Formula & Symmetry & System & Theory & Remark & Result \\
\hline
diamond cubic Si & Fd-3m, #227 & Bi_Si–V_Si, net magnetization 1 μB (q = 0), 2 μB (q = -1) & DD-r2SCAN & the spin is unsure; may be a broken-symmetry spin state & mass-weighted displacement ΔQ between the charge states (0/-1) 2.01 amu^½ Å; largest displacement of an atom between the charge states (0/-1) 0.16 Å \\
4H-SiC & - & Si_C–V_C, 4H polytype, charge +2, C1 symmetry, local vibrational mode: the highest of 2, in a phonon gap & PBEsol at r2SCAN's lattice & its lab check passed, but had no case like this & harmonic wavenumber 648 cm-1 \\
reaction MoH2Cp2* → MoHCp2* + H* on Mo(110) precovered with 4.6 H per nm² & - & slab area 1.75 × 10⁻¹⁴ cm² per cell & rev-vdW-DF2 & this method missed its lab check on clean surfaces' barriers & activation barrier from the adsorbed reactant 0.30 eV; energy of the transition state relative to the gas-phase reactant -4.18 eV \\
AlN & P63mc, #186 & ordered alloy with As substituting for 1 of 8 N atoms, wurtzite, charge-neutral Al8N7As supercell, space group P3m1, (10-10)[-12-10] shear, other stress components relaxed & r²SCAN & - & distance between the Al-N neighbours that the load stretches most (at 0% shear strain) 1.962 Å; distance between the Al-N neighbours that the load stretches most (at 1.4% shear strain) 1.967 Å; distance between the Al-N neighbours that the load stretches most (at 3.5% shear strain) 1.974 Å; distance between the Al-N neighbours that the load stretches most (at 7% shear strain) 1.989 Å; distance between the Al-N neighbours that the load stretches most (at 10.5% shear strain) 2.007 Å; distance between the Al-N neighbours that the load stretches most (at 14% shear strain) 2.031 Å \\
the reaction Si2H6* → SiH3SiH2* + H* on Si-terminated C54-TiSi2(111) precovered with 8.8 Br per nm² & - & 1.36 nm² cell & rev-vdW-DF2 & this method missed its lab check on clean surfaces' barriers; the surface itself rearranges; the layer has a lower arrangement that the search missed; the search may have missed a lower arrangement of the layer; may include a further rebuilding of the surface; the layer is metastable & activation barrier from the adsorbed reactant 1.41 eV \\
amorphous InGaZnO4 & - & O atom (bonded to 1 Ga and 3 Zn; 2.99 Å from the defect) at interstitial H (charge +1; as a hydroxyl; nearest metals Zn at 2.3 Å, Zn at 2.3 Å, Zn at 2.6 Å, Zn at 2.6 Å and In at 2.8 Å) & HSE06 on r2SCAN geometries & such values missed their lab check; a learned potential made the glass & quadrupole coupling C_Q of ¹⁷O 1.93 MHz \\
TiN(111), with a full layer of O in the places of the next N, after adsorbing 3.2 F per nm² & - & reaction HF(g) → F(surface) + 1/2 H2(g), periodic surface cell, 0.93 nm² in area & r2SCAN+rVV10 & not checked against measurements; a rebuilt layer, which a real surface needn't reach & mean reaction energy (from zero up to this coverage) -1.35 eV \\
Mo adatom on Al-terminated A15 Mo3Al(210) & - & lowest-energy termination, no surface reconstruction & RPBE & the same calculation in r2SCAN missed its lab check on pure metals' adatoms; a lower path may exist; this ideal face wouldn't be stable in equilibrium & migration barrier (across [001]) 2.30 eV; activation energy of diffusion, formation plus migration (across [001], stoichiometric crystal at 300 °C) 2.64 eV \\
zinc-blende GaAs & - & V_As–V_Ga, global-minimum configuration found for each charge state & r²SCAN & - & relaxation volume (charge -2, Fermi level at the valence band top) -24.9 Å³; relaxation volume (charge -2, Fermi level at the conduction band bottom) -60.4 Å³; slope of the formation energy with tensile biaxial strain in the (001) plane (charge -2, Fermi level at the valence band top, minimum over orientations) 97 meV/%; slope of the formation energy with tensile biaxial strain in the (001) plane (charge -2, Fermi level at the valence band top, maximum over orientations) 193 meV/%; slope of the formation energy with tensile strain under uniaxial stress along [110] (charge -2, Fermi level at the valence band top, minimum over orientations) 42 meV/%; slope of the formation energy with tensile strain under uniaxial stress along [110] (charge -2, Fermi level at the valence band top, maximum over orientations) 145 meV/% \\
amorphous Al2O3 with a surface fluorine density of 7.2 nm⁻² & - & surface F atom (bonded to Al, and to Al of the adsorbate; 0.4 Å above the adsorbate-free surface's top heavy atom) beside intact adsorbed AlMe2Cl, adsorbed at an areal density of 0.90/nm² & r2SCAN+rVV10 & one small patch, and a learned potential made the glass; the surface is metastable, as it has a lower form; a bond of the surface opens & bond length F-Al 1.75 Å; bond length F-Al (to the adsorbate) 1.84 Å \\
a-In-Ga-Zn-O (In:Ga:Zn = 2:1:1) containing an H_i defect & - & mean of the samples & HISS + transition-state theory with r2SCAN prefactors & a learned potential made the glass; the activation energy is too high, to judge by measurements & log10 of the defect's diffusivity in cm²/s (at 100 °C, Fermi level at the conduction band minimum, with trapping at charge -1) -19.8; log10 of the defect's diffusivity in cm²/s (at 200 °C, Fermi level at the conduction band minimum, with trapping at charge -1) -15.9; log10 of the defect's diffusivity in cm²/s (at 300 °C, Fermi level at the conduction band minimum, with trapping at charge -1) -13.4; log10 of the defect's diffusivity in cm²/s (at 400 °C, Fermi level at the conduction band minimum, with trapping at charge -1) -11.6 \\
B4 ZnO & - & Mg_Zn–V_Zn, charge 0, spin 1, about C1 symmetry, nucleus: Zn with 4 O at 1.93 to 2.01 Å, 3.97 Å from the atom with the most spin & HSE06 & the isotropic part lacks core polarization & isotropic ⁶⁷Zn hyperfine coupling a -9.06 MHz; axial ⁶⁷Zn hyperfine coupling b (A∥ = a + 2b) 1.09 MHz \\
beta-Si3N4 & - & Ge_Si–V_N, N sublattice position coordinated by 3 Si atoms, mean separation 1.74 Å, total spin magnetization 1 μB (charge state -2), 0 μB (charge state -3), metastable state of the -3 defect & HSE06 & such values missed their lab check & emission width at 0 K (hole capture at charge -3) 0.56 eV \\
gas-phase oxidative addition Rh(EtCp) + H2 → RhH2(EtCp) & - & - & ωB97X-D3(BJ) & - & Hirshfeld charge on the Rh in the first reactant 0.23 e; H-H distance (reacting bond in the second reactant) 0.76 Å; H-H Mayer bond order (reacting bond in the second reactant) 1.00 \\
TiO2/SiO2 superlattice (anatase structure, (001) orientation) & - & 3 and 1 cation planes in turn, stress-free, space group C2, the ideal anatase cell's axes a ≤ b, single domain at 0 K and fixed strain & r2SCAN+rVV10 with PBEsol's Born charges and ε∞ & this method missed its lab check & permittivity between fields of ±1 MV/cm (normal to the layers) 14.5; polarization induced by 1 MV/cm (normal to the layers) 1.20 μC/cm²; energy density stored at 1 MV/cm (normal to the layers) 0.60 J/cm³ \\
a-Ga-Zn-O (cation ratio Ga:Zn = 5:1) & - & O atom (neighbours Ga at 1.76 Å (which has 3 O), Ga at 1.79 Å (4 O); 2.21 Å from the defect) at an O vacancy holding one H (charge +1; as H on metal; the missing O was bonded to 3 Ga; nearest metals Ga at 1.7 Å, Ga at 1.8 Å, Ga at 2.2 Å, Ga at 3.5 Å and Ga at 3.5 Å) & r²SCAN & such values missed their lab check; a learned potential made the glass; the sign means little, as η is near 1 & quadrupole coupling C_Q of ¹⁷O -5.18 MHz; field-gradient asymmetry η 0.94 \\
the reaction Ta(CH3)Cl* → Ta(CH3)* + Cl* on N-terminated ε-TaN(10-11) & - & - & harmonic transition-state theory on optB88-vdW//rev-vdW-DF2 & the same calculation in rev-vdW-DF2 missed its lab check on barriers & log10 of the forward rate constant in s⁻¹ (200 °C) 7.7; log10 of the forward rate constant in s⁻¹ (300 °C) 8.8; log10 of the forward rate constant in s⁻¹ (400 °C) 9.5; log10 of the backward rate constant in s⁻¹ (300 °C, per site at unit coverages) 8.0 \\
metal–ligand bond scission on Ir(211) (Ir(cyclo[C(CH2)CHCHCHCH])(cod)* → Ir(cod)* + cyclo[C(CH2)CHCHCHCH]*) & - & cod: 1,5-cyclooctadiene & harmonic transition-state theory on rev-vdW-DF2 & this method missed its lab check on barriers & log10 of the forward rate constant in s⁻¹ (200 °C) 9.6; log10 of the forward rate constant in s⁻¹ (300 °C) 10.2; log10 of the forward rate constant in s⁻¹ (400 °C) 10.7; log10 of the backward rate constant in s⁻¹ (300 °C, per site at unit coverages) -0.3 \\
gaseous RhCp(CO)(NMe3) & - & name: carbonyl(cyclopentadienyl)(trimethylamine)rhodium & ωB97M-V//ωB97X-D3(BJ) & - & Rh 4d share of the extra electron's orbital in the relaxed anion 51 %; C 2p share of the extra electron's orbital in the relaxed anion 20 %; Rh 5s share of the extra electron's orbital in the relaxed anion 14 %; C 2s share of the extra electron's orbital in the relaxed anion 5 %; N 2p share of the extra electron's orbital in the relaxed anion 4 %; root-mean-square radius of the extra electron's orbital in the relaxed anion 1.9 Å \\
α-cristobalite SiO2(101) with 4.9 single silanols per nm² & - & etch step (*O)SiF3 + NH3(g) → *OH + SiF3(NH2)(g) (NH3 breaking the last Si-O back bond; once the site has reacted with 2 HF), 1.63 nm² cell & r2SCAN+rVV10 & charges from the smooth valence density & Bader charge of the reacting Si atom at the transition state 3.24 e; Bader charge of the reacting O atom at the transition state -1.53 e; Bader charge of the reacting N atom at the transition state -1.63 e; Bader charge of the reacting H atom at the transition state 0.60 e \\
gaseous InF3(SMe2) & - & name: (dimethyl sulfide)trifluoroindium & B2GP-PLYP-D3(BJ)//ωB97X-D3(BJ) & not checked against measurements & vertical ionization energy 10.98 eV; adiabatic ionization energy (the cation is in loosely held pieces) 9.42 eV; vertical electron affinity 0.17 eV; adiabatic electron affinity 1.36 eV; anion vertical detachment energy 2.80 eV \\
individual Sb atom on the (111) surface of Cu & - & - & PBEsol & the same calculation in r2SCAN+rVV10 missed its lab check on barriers & hopping diffusion barrier in the easiest direction 0.037 eV \\
Al-substituted anatase TiO2 with 2 Al on the Ti sublattice and 1 vacancy on the O sublattice per 8 f.u. & - & most stable candidate in the search, -2% biaxially strained (001) layer with P1 symmetry & r2SCAN+rVV10 & not checked against measurements; the anatase cell is partly reconstructed; functionals give different forms of the anatase cell & effective coordination number of Ti 5.6; largest displacement of Ti from its ideal site 0.64 Å; largest displacement of O from its ideal site 1.21 Å \\
S-segregated Mo(001)/TiN(001) coincidence interface & - & one solute atom per 0.79 nm², with TiN strained -0.7% and -0.7% to fit a 8:9 surface-cell match at 45° rotation & PBEsol & the same calculation in r2SCAN missed its lab check; an idealized interface, with no sites tried inside the TiN & Rice-Wang change in the work of separation per solute atom (negative if embrittling) (solute on the Mo fracture surface) -2.75 eV \\
amorphous HfO2 film surface with an areal OH density of 6.7/nm² & - & iodoethane adsorbed, 1.19 nm² of surface per supercell & transition-state theory on r2SCAN+rVV10 & not checked against measurements; one patch of a glass that a learned potential made & Arrhenius activation energy of molecular desorption (250 °C) 0.73 eV; log10 of the prefactor of molecular desorption in s⁻¹ (250 °C) 16.2; log10 of the rate constant of molecular desorption in s⁻¹ (150 °C) 7.5; log10 of the rate constant of molecular desorption in s⁻¹ (250 °C) 9.2; log10 of the rate constant of molecular desorption in s⁻¹ (350 °C) 10.3; log10 of the rate constant of molecular desorption in s⁻¹ (450 °C) 11.1 \\
isolated K⁰–Tl⁰ atom pair & - & unrestricted formalism, lowest electronic state obtained & scalar-relativistic Hartree-Fock & unlike r2SCAN's & net number of unpaired spins (0.45 Å apart) 4 \\
reaction 3 Rh(CH2CHCH2)(CO)2(g) + 4 SiH3CH3(g) → Rh3Si4(s) + 13/3 CH3CHCH2(g) + 6 CO(g) + 13/2 H2(g) & - & - & ωB97M(2) with measured sublimation enthalpies and rev-vdW-DF2's formation energy of the solid & the same calculation in ωB97M-V missed its lab check & reaction enthalpy at 298 K -2.34 eV \\
the gas-phase dissociative electron attachment e⁻ + WCl3(OH) → WCl3 + OH⁻ & - & - & r2SCAN-D4//ωB97X-D3(BJ) & not checked against measurements & thermochemical threshold energy at 0 K 2.62 eV \\
zinc-blende InP & F-43m & vacancy of P, net spin 1 μB at charge 0 and 0 μB at charge -1 & HISS & one charge is never the lowest (negative U); from an extrapolated curve; such barriers missed their lab check, and real ones can be far lower & classical capture barrier from the configuration-coordinate curves (hole capture at charge -1) 0.70 eV \\
tetragonal SnO & - & Al_i center, Δμi = 0 for all elements, relative to the elemental phases & rev-vdW-DF2 with HSE06 band edges & an unsure finite-size correction; a lower state may be missing; not checked against measurements & formation energy with Fermi level in mid gap 0.58 eV; most stable charge with Fermi level in mid gap 1 e \\
monoclinic ZrO2 & P21/c & As on Zr's site, charge 0, spin 1/2, about C1 symmetry & r2SCAN on HSE06 geometries & this charge is never the stable one & net spin on all the As atoms 0.34 electrons; net spin on all the O atoms 0.64 electrons; net spin on all the Zr atoms 0.02 electrons \\
SiF on the Si-terminated (111) surface of NiSi2 & - & - & rev-vdW-DF2 & - & shortest bond from adsorbate Si to surface Si 2.40 Å; shortest bond from adsorbate Si to surface Ni 2.53 Å; F-Si bond length within the adsorbate 1.63 Å \\